Si in Fd-3m, #227, Lomer edge dislocation with an K interstitial, Burgers vector 1/2⟨110⟩, line along ⟨110⟩, glide plane (001), core structure: 5/7 ring, one defect per 15.4 Å of line by HSE06 on r2SCAN geometries (remark: not checked against measurements; the crystal between the cell's cores is strongly sheared) → most stable charge state (at the core, Fermi level at mid-gap) 1 e, most stable charge state (in the bulk, Fermi level at mid-gap) 1 e, transition level above the bulk valence band (+1/-1, in the bulk) 0.87 eV